At the r2SCAN level, tetragonal BaPtIn3 (space group P4/nmm) (remark: doubtful) shows a DOS within ~0.2 eV of E_F of 0.548 states/eV per atom.
At the PET-OMat-S+D3(BJ) (machine-learned potential) level, Al5GaN5P (space group R3) shows a compression modulus of 164 GPa.
At the WC level, Ag substituting for Hg in MgHgSi2P4 (space group I-4) (1 in 5) (remark: doubtful: it includes the strain energy of another functional's geometry) shows a ΔE_sub of 1.22 eV.
According to HSE06, Pt3Cu2Al10 (space group I4/mmm) has a DOS within ~0.4 eV of E_F of 0.310 states/eV per atom.
At the PBEsol level, SnGe13C2 (space group Cm) shows a DOS within ~0.4 eV of E_F of 0.139 states/eV per atom.
According to PBEsol, the point defect O_i⁰ in trigonal PtAu2 (space group P-3m1) (27-atom cell) has a maximum host-atom displacement Δr_max of 0.280 Å.
At the PBEsol level, the point defect Br_O (site 5 of 5) in orthorhombic barium metatitanate (space group C222_1) (1 in 18) shows a ΔE_sub of 4.07 eV.
At the HSE06 level, rhombohedral InGa2BAs4 (space group R3m) (remark: doubtful: it includes the strain energy of another functional's geometry) shows a formation enthalpy of -0.13 eV atom⁻¹.
At the PBEsol level, tetragonal Ge2C (space group I-4m2) shows a V/N of 15.1 Å³/atom.
At the PET-MAD-S 1.6 (machine-learned potential) level, orthorhombic Ba2CaTi3F18 (space group Immm) shows a max. Γ phonon freq. (computed cell) of 646.0 cm-1 and a ΔE_mix vs. Fm-3m BaTiF6 and Fm-3m CaTiF6 of 12.40 meV atom⁻¹.
According to r2SCAN, the point defect Vac_Cl⁰ in rhombohedral Ag2PbMnCl6 (space group R-3) (30-atom cell) has a total spin magnetic moment of the cell of 14 μB and a max. atomic spin moment m_s of 4.573 μB.
At the BLYP level, a neutral Nb vacancy in NbVRu2 (space group P4/mmm) (32-atom cell) shows a DOS within ~0.4 eV of E_F of 1.022 states/eV per atom.
According to HSE12s, the (100) surface of tetragonal Na2BaSiSe4 (space group I-42m) (3.7 Å film) has a calculated direct gap E_g,dir of 2.639 eV.
According to MACE-MPA-0 (machine-learned potential), the point defect In_S⁰ (site 2 of 2) in monoclinic Sc6InS4 (space group P2_1/m) (44-atom cell, from the pure elements) has a defect formation enthalpy ΔH_f of 4.19 eV.
At the r2SCAN level, the point defect Pd_Si in tetragonal Hf3Si2 (space group P4/mbm) (6.25% Pd) shows a unit cell dimension a of 7.032 Å, a lattice parameter c of 3.648 Å, a mean dopant-site bond length (CN = 9) of 2.771 Å and a relative change in volume per atom of 0.559 %.
At the r2SCAN level, the (11-20) surface of rhombohedral VFe4AlSi2 (space group R-3m) (7.8 Å film) (remark: doubtful) shows a ⟨d_NN⟩ of 2.357 Å, a geometric slab thickness excluding atomic radii of 6.158 Å and a minimum nearest-neighbour distance of 2.312 Å.
According to PBEsol, the (10-10) surface of hexagonal MgSc2N (space group P6_3/mmc) (8.3 Å film) has an E_surf of 1.49 J m-2.
According to HSE06, the (100) surface of Cd2ZnSeTe2 (space group I-4m2) (11.0 Å film) has an E_surf of 0.27 J m-2.
At the PBEsol level, a neutral Ag vacancy (site 2 of 2) in Ag4Al3 (space group R3) (28-atom cell) shows a DOS within ~0.4 eV of E_F of 0.309 states/eV per atom.
At the PET-OMat-S (machine-learned potential) level, a neutral In-on-P antisite (site 5 of 5) in In2Al6P5As3 (space group P3m1) (48-atom cell, from the pure elements) shows a defect formation enthalpy ΔH_f of 3.57 eV.
According to HSE06, Pb substituting for In in CaInCl3 (space group Cmcm) (1 in 6) has a calculated largest energy gap near the Fermi level of 2.142 eV, a calculated HOMO-LUMO energy gap ΔE_HL of 1.286 eV, a total spin magnetic moment of the cell of 1 μB and a max. atomic spin moment m_s of 0.351 μB.
At the PBEsol level, cubic MgScCu2 (space group Fm-3m) shows a compression modulus of 89 GPa.
According to SevenNet-l3i5 (machine-learned potential), the point defect Se_Te (next to 3 Hg and 1 Zn) in orthorhombic HgZnTe2 (space group Pmn2_1) (1 in 16) has a ΔE_sub of -0.15 eV.
According to r2SCAN, AlB2-type MnB2 (space group P6/mmm) has a unit cell dimension a of 3.008 Å and a lattice parameter c of 3.026 Å. As measured, it has a = 3.007, c = 3.037 Å (AlB2 type).
At the optB88-vdW level, HfNbMn2 (space group Fm-3m) shows a magnetic moment per atom of 0.10 Bohr magnetons per atom.
According to HSE06, the (001) surface of monoclinic Ta10W (space group C2/m) (6.2 Å film) has a calculated band gap E_g of 0.00 eV.
According to LDA, a film with its surfaces parallel to the (001) planes of Fe3Co4 (about 10 Å thick ({100} on the underlying cubic axes)) has a DOS within ~0.2 eV of E_F of 0.630 states/eV per atom, a spin polarisation near the Fermi level of -35.72 % and a max. atomic spin moment m_s of 2.642 μB.
According to PBEsol, the (100) surface of Ruddlesden-Popper Ba2SnO4 (space group I4/mmm) (6.2 Å film) has an E_vac − E_VBM of 3.93 eV.
According to HISS, the (11-20) surface of rhombohedral InAlSe2 (space group R3m) (9.3 Å film) has a CBM depth below vacuum of 4.09 eV.
At the HSE06 level, Ga substituting for In in Pt7In (space group Fm-3m) (1 in 8) shows a ΔE_sub of -0.26 eV.
At the r2SCAN level, marcasite-type nickel diarsenide shows a calculated band gap E_g of 0.00 eV. Experiment gives it a band gap of 0.05 eV (β, rammelsbergite, marcasite type, ceramic, thermal gap, approximate, from data at 400-500 K, resistivity vs temperature).
According to PBEsol, tetragonal Ta3Pt4 (space group I4/mmm) (remark: without LO-TO splitting) has a highest Γ-point phonon frequency of 187 cm-1.